DFT results

| crystal | space group | theory | remark | mixing energy relative to HfCoNiIn and ZrCoNiIn in the F-43m structure [meV per atom] |
|---|---|---|---|---|
| Hf3ZrCo4Ni4In4 | P-43m | r2SCAN+rVV10 | doubtful: it includes the strain energy of another functional's geometry | 0.158 |